Computed values

Formula	Space group	Theory	Result
orthorhombic AlGa3InAs5	Imm2	PET-MAD-S 1.6 (machine-learned potential)	G_VRH 36.86 GPa; polycrystalline Young's modulus (Hill) 92.52 GPa; ν (Hill average) 0.255; Vickers hardness (empirical model) 5.566 GPa; v_L (polycrystal) 4.717 km s⁻¹; transverse sound velocity v_t of the polycrystalline aggregate 2.705 km s⁻¹
rhombohedral BiSbSTe2	R3m	PET-OMat-S+D3(BJ) (machine-learned potential)	G_VRH 16.87 GPa; polycrystalline Young's modulus (Hill) 44.24 GPa; single-crystal elastic constant C11 67.10 GPa; single-crystal elastic constant C12 27.74 GPa; single-crystal elastic constant C13 29.03 GPa; single-crystal elastic constant C33 49.22 GPa